Computed values

| crystal | space group | case | theory | result |
|---|---|---|---|---|
| Al5AsSb4 | R3m | -0.8% biaxial strain in the (0001) plane | PET-MAD-S 1.6 (machine-learned potential) | volume 27.8 Å^3/atom |
| BeCd3SeTe3 | Cm | - | r2SCAN meta-GGA | ΔE_f -0.54 eV/atom |
| Zr3NbV4Ge4 | I4mm, tetragonal | - | PET-MAD-S 1.6 (machine-learned potential) | ΔE_f -0.69 eV/atom |
| ordered In0.75Ga0.25N | R-3m, rhombohedral | - | DFT (PBEsol) | calculated band gap 0.33 eV |